First-principles data

Crystal; System; Method; Remark; Result
substitutional Zr at the Mo site 2.3 Å below the Mo/Si-terminated (110) surface of tetragonal MoSi2; -; rev-vdW-DF2; this method missed its lab check on pure metals; "substitutional energy of Zr at the Mo site (μ_Zr and μ_Mo from the pure solids) 0.74 eV; energy change on moving the impurity to this site from an equivalent site 4.6 Å below the surface -0.16 eV"
one iridium atom incorporated on the silicon sublattice of Ti5Si3 at 5.1 Å below the Si/Ti-terminated (0001) face; -; rev-vdW-DF2; "this method missed its lab check on pure metals; run without spin, though it may be magnetic"; substitutional energy of Ir at the Si site (μ_Ir and μ_Si from the pure solids) 0.73 eV
substitutional Ir at a site 2.2 Å below the Ta(110) surface; -; rev-vdW-DF2; this method missed its lab check on pure metals; "substitutional energy of Ir at the Ta site (μ_Ir and μ_Ta from the pure solids) -1.41 eV; energy change on moving the impurity to this site from an equivalent site 4.6 Å below the surface 0.50 eV"
I substituting for one Ni atom 3.4 Å beneath the (100) surface of ferromagnetic Ni; -; r²SCAN+rVV10 on rescaled rev-vdW-DF2 geometries; the same calculation in rev-vdW-DF2 missed its lab check on pure metals; "substitution energy with I referenced to HI(g) − ½ H2(g) and Ni to ferromagnetic bulk Ni 2.59 eV; energy change on moving the impurity to this site from an equivalent site 5.2 Å below the surface -0.03 eV"
substitutional Br at the Ti site 4.6 Å below the Si/Ti-terminated C54-TiSi2(131) surface; off-site relaxation of Br, indices for a cell with a < b < c; BEEF-vdW on rescaled rev-vdW-DF2 geometries; "the same calculation in rev-vdW-DF2 missed its lab check on pure metals; a host atom moved far off its site; metastable, as a structure with a displaced host atom lies lower"; substitution energy ΔE_sub (Br source: HBr gas minus 0.5 H2, Ti sink: solid Ti) 5.81 eV
H substituting for one Ru atom in the first layer of the Ru(0001) surface; H at the side of the vacancy, vacancy formation included; r²SCAN+rVV10 on rescaled rev-vdW-DF2 geometries; the same calculation in rev-vdW-DF2 missed its lab check on pure metals; "E_subst(H_Ru) relative to ½ H2(g) and Ru(s) 0.91 eV; energy change on moving the impurity to this site from an equivalent site 4.2 Å below the surface -1.68 eV"
S substituting for one N atom in the outermost layer of the TiN(100) surface; optimized geometry has S off its nominal site; r²SCAN+rVV10 on rescaled rev-vdW-DF2 geometries; the same calculation in rev-vdW-DF2 missed its lab check on pure metals; "substitution energy (S taken from gaseous H2S minus H2, N returned to gaseous NH3 minus 3/2 H2) -1.15 eV; energy change on moving the impurity to this site from an equivalent site 4.3 Å below the surface -3.89 eV"
substitutional Nb at a site 3.6 Å below the Cu(100) surface; -; rev-vdW-DF2; this method missed its lab check on pure metals; "substitutional energy of Nb at the Cu site (μ_Nb and μ_Cu from the pure solids) 1.21 eV; energy change on moving the impurity to this site from an equivalent site 5.4 Å below the surface 0.10 eV"
Cu in place of one N atom 0.8 Å below the N-terminated ε-TaN(10-11) surface; Cu relaxes off the site; RPBE on rescaled rev-vdW-DF2 geometries; the same calculation in rev-vdW-DF2 missed its lab check on pure metals; "replacement energy of N by Cu, with solid Cu as the Cu source and gaseous NH3 minus 3/2 H2 as the N reservoir 1.43 eV; energy change on moving the impurity to this site from an equivalent site 4.8 Å below the surface -4.59 eV"
Zr in place of one Ti atom 2.2 Å below the Ti(0001) surface; -; BEEF-vdW on rescaled rev-vdW-DF2 geometries; "the same calculation in rev-vdW-DF2 missed its lab check on pure metals; magnetic, but relaxed without spin"; "substitutional energy of Zr at the Ti site (μ_Zr and μ_Ti from the pure solids) 0.27 eV; energy change on moving the impurity to this site from an equivalent site 4.5 Å below the surface 0.07 eV"
Zn_Ti defect 0.4 Å beneath the Si/Ti-terminated (210) surface of TiSi; lattice constants b < c < a; rev-vdW-DF2; this method missed its lab check on pure metals; "substitutional energy of Zn at the Ti site (μ_Zn and μ_Ti from the pure solids) 1.36 eV; energy change on moving the impurity to this site from an equivalent site 5.1 Å below the surface -1.79 eV"
one hafnium atom incorporated on the aluminum sublattice of RuAl at 4.2 Å below the Al/Ru-terminated (110) face; -; BEEF-vdW on rescaled rev-vdW-DF2 geometries; the same calculation in rev-vdW-DF2 missed its lab check on pure metals; substitutional energy of Hf at the Al site (μ_Hf and μ_Al from the pure solids) -0.33 eV
Rh in place of one Co atom 3.0 Å below the Co/Si-terminated CoSi(100) surface; -; rev-vdW-DF2; "this method missed its lab check on pure metals; the clean slab may be magnetic"; substitution energy of Rh for Co relative to solid Rh and ferromagnetic bulk Co -0.11 eV
S in place of one Si atom 5.3 Å below the Si-terminated ZrSi2(021) surface; axes c < a < b; BEEF-vdW on rescaled rev-vdW-DF2 geometries; the same calculation in rev-vdW-DF2 missed its lab check on pure metals; substitution energy of S for Si (S referenced to gas-phase H2S minus H2, Si to solid Si) 0.16 eV
substitutional Pd on the Ta site in amorphous Ni50Ta50; mean value over the sites sampled; RPBE on r²SCAN geometries; "not checked against measurements; a learned potential made the glass; only 2 sites gave a value"; substitution energy with bulk Pd and bulk Ta as reference states -0.48 eV
Ir_Al antisite 2.2 Å below the Al/Ir-terminated IrAl(110) surface; -; BEEF-vdW on rescaled rev-vdW-DF2 geometries; the same calculation in rev-vdW-DF2 missed its lab check on pure metals; "substitutional energy of Ir at the Al site (μ_Ir and μ_Al from the pure solids) 3.43 eV; energy change on moving the impurity to this site from an equivalent site 4.4 Å below the surface -0.49 eV"
Li on W's site in amorphous WSi2; mean over sites; r2SCAN; "not checked against measurements; a learned potential made the glass"; substitution energy with bulk Li and bulk W as reference states 0.74 eV
In on Ru's site in amorphous Ru80P20; mean over sites; RPBE on r²SCAN geometries; "not checked against measurements; a learned potential made the glass"; substitution energy with bulk In and bulk Ru as reference states 0.44 eV
one Sc atom filling a single Al vacancy in the top atomic layer of the Al-terminated (110) facet of Al3Ta; -; r²SCAN+rVV10 on rescaled rev-vdW-DF2 geometries; the same calculation in rev-vdW-DF2 missed its lab check on pure metals; "substitutional energy of Sc at the Al site (μ_Sc and μ_Al from the pure solids) 0.43 eV; energy change on moving the impurity to this site from an equivalent site 5.3 Å below the surface -0.76 eV"
Ir substituting for one Rh atom in the first layer of the Rh(110) surface; -; r²SCAN+rVV10 on rescaled rev-vdW-DF2 geometries; the same calculation in rev-vdW-DF2 missed its lab check on pure metals; "substitutional energy of Ir at the Rh site (μ_Ir and μ_Rh from the pure solids) 0.26 eV; energy change on moving the impurity to this site from an equivalent site 5.2 Å below the surface 0.31 eV"
one iridium atom incorporated on the aluminum sublattice of CoAl at 2.1 Å below the Al/Co-terminated (110) face; -; BEEF-vdW on rescaled rev-vdW-DF2 geometries; "the same calculation in rev-vdW-DF2 missed its lab check on pure metals; magnetic, but relaxed without spin"; "substitutional energy of Ir at the Al site (μ_Ir and μ_Al from the pure solids) 1.97 eV; energy change on moving the impurity to this site from an equivalent site 4.1 Å below the surface -0.33 eV"
substitutional Bi on the Pd site in amorphous Pd80Si20; mean value over the sites sampled; r2SCAN; "not checked against measurements; a learned potential made the glass"; substitution energy with bulk Bi and bulk Pd as reference states 1.07 eV
H_Ru defect 4.2 Å beneath the CsCl-type RuSi(110) surface with mixed Ru/Si termination; H at the side of the vacancy, vacancy formation included; r²SCAN+rVV10 on rescaled rev-vdW-DF2 geometries; the same calculation in rev-vdW-DF2 missed its lab check on pure metals; E_subst(H_Ru) relative to ½ H2(g) and Ru(s) 3.01 eV
Ni-terminated δ-Ni2Si(100) with Rh substituted for one Si atom 0.6 Å below the surface; unit cell with b < a < c; rev-vdW-DF2; "this method missed its lab check on pure metals; the clean slab may be magnetic"; substitutional energy of Rh at the Si site (μ_Rh and μ_Si from the pure solids) 2.33 eV
substitutional Hf at a site 2.5 Å below the Mo(111) surface; -; BEEF-vdW on rescaled rev-vdW-DF2 geometries; the same calculation in rev-vdW-DF2 missed its lab check on pure metals; "substitutional energy of Hf at the Mo site (μ_Hf and μ_Mo from the pure solids) -0.04 eV; energy change on moving the impurity to this site from an equivalent site 5.2 Å below the surface 0.10 eV"